According to r²SCAN+rVV10, a free-standing (111) film of 5 cation layers cut from polar orthorhombic (Pca21) ZrO2 (polar axis c, at +1.5% biaxial strain, bare) (remark: not checked against measurements) has a mean bond length of oxygen with 2 cation neighbours on the positively polarised face of 2.03 Å, a ⟨q_Bader⟩ of O_2c at the positive polar surface of -1.29 e, a mean bond length of oxygen with 3 cation neighbours on the positively polarised face of 2.16 Å, a ⟨q_Bader⟩ of O_3c at the positive polar surface of -1.34 e, a mean bond length of oxygen with 4 cation neighbours on the positively polarised face of 2.20 Å and a ⟨q_Bader⟩ of O_4c at the positive polar surface of -1.35 e. According to r²SCAN+rVV10, a polar o-phase (Pca21) Hf₀.₅Zr₀.₅O₂ (001) film with 4 layers of metal ions and vacuum on both sides (1 O²⁻ per 53 Å² in excess on the positive surface with an equal deficit on the negative surface, 1×2 cell, Hf and Zr occupying alternate planes, polar along c) (remark: not checked against measurements; it may have no barrier to the lower form; only metastable) has a mean bond length of oxygen with 2 cation neighbours on the negatively polarised face of 2.00 Å, a mean atoms-in-molecules (AIM) charge per O atom bonded to 2 cations at the negative (P−) polar face of -1.23 e, a mean bond length of oxygen with 3 cation neighbours on the negatively polarised face of 2.16 Å, a mean atoms-in-molecules (AIM) charge per O atom bonded to 3 cations at the negative (P−) polar face of -1.33 e, a mean bond length of oxygen with 4 cation neighbours on the negatively polarised face of 2.20 Å and a mean atoms-in-molecules (AIM) charge per O atom bonded to 4 cations at the negative (P−) polar face of -1.37 e.